Simulation summary

Formula & Space group & Case & Functional & Remark & Result \\
\hline
scandium gallium aluminum nitride (ScGa5Al2N8) & No. 8 & neutral N vacancy (site 4 of 8), 32-atom simulation cell, with respect to the elemental phases & HSE06 hybrid DFT & doubtful: it includes the strain energy of another functional's geometry & defect formation energy 4.88 eV \\
intermetallic Sc3Zr & No. 187 & (11-20) slab, film thickness 9.8 Å & HISS & doubtful: it includes the strain energy of another functional's geometry & surface energy 1.41 J/m2 \\
hafnium titanium nickel germanide (Hf2TiNi4Ge4) & No. 71 & - & DFT-LDA & - & density of states within about 0.4 eV of the Fermi level 0.468 states/eV per atom \\
GaHgTeI & - & 2D form & BLYP & doubtful & ionization energy 5.27 eV \\
intermetallic V5Au & No. 65 & (100) slab, film thickness 6.5 Å & HSE06 hybrid DFT & doubtful: it includes the strain energy of another functional's geometry & surface energy 2.67 J/m2 \\
intermetallic CoPt3CuNi3 & No. 5 & - & MACE-MPA-0 (machine-learned potential) & - & shear modulus (Hill average) 81.07 GPa; Young's modulus (Hill average) 215.4 GPa; highest zone-centre vibration of the computed cell 245.1 cm⁻¹; energy of mixing from CoPt3Ni4 and CoPt3Cu4 in the Imm2 structure 5.221 meV/atom; Poisson's ratio (Hill average) 0.329; longitudinal speed of sound in a polycrystal 4.741 km/s \\
AlGa2BAs4 & No. 160 & neutral Al vacancy, 72-atom simulation cell, with respect to the elemental phases & optPBE-vdW & doubtful: it includes the strain energy of another functional's geometry & defect formation energy 2.30 eV \\
Pd5Cu2Sb & Fmmm & neutral Sb-on-Cu antisite (site 1 of 2), 32-atom cell, from the pure elements & r2SCAN meta-GGA & - & defect formation energy -0.69 eV \\
MnCuGa & P63/mmc & (11-20) surface, 8.2 Å film & BEEF-vdW & doubtful: it includes the strain energy of another functional's geometry & surface energy 1.33 J/m2 \\
intermetallic PdHg & No. 198 & (001) slab, film thickness 7.8 Å & r2SCAN meta-GGA & - & density of states within about 0.2 eV of the Fermi level 0.344 states/eV per atom \\
tin oxide (Sn3O4) & No. 55 & neutral Sn vacancy (6-fold site), supercell size: 42 atoms, chemical potential limit: Sn-rich & DFT-LDA & doubtful: it includes the strain energy of another functional's geometry & defect formation energy 4.42 eV \\
MoNbHf4C2N4 & No. 1 & - & AM05 & doubtful: it includes the strain energy of another functional's geometry & energy of mixing from Hf4NbMoN6 and Hf4NbMoC6 in the Amm2 structure -9.421 meV/atom \\
MgBePb2P4 & I-4 & - & DFT-LDA & - & calculated band gap 0.26 eV \\
intermetallic RuAl2 & No. 139 & - & PBEsol+DMFT & - & largest lasting moment of a d shell in the paramagnet 0.042 μB; largest instantaneous moment of a d shell 1.382 μB; mass enhancement of the quasiparticles 1.091 \\
intermetallic AgCuIn4 & No. 123 & - & SevenNet-l3i5 (machine-learned potential) & - & shear modulus (Hill average) 9.30 GPa; Young's modulus (Hill average) 26.24 GPa; elastic constant C11 64.01 GPa; elastic constant C12 43.12 GPa; elastic constant C13 41.96 GPa; elastic constant C33 58.51 GPa \\
ilmenite TiMgO3 & - & Cu-on-Ti substitution, 25% Cu doping & PBEsol+DMFT & - & largest lasting moment of a d shell in the paramagnet 0.450 μB; largest instantaneous moment of a d shell 0.995 μB \\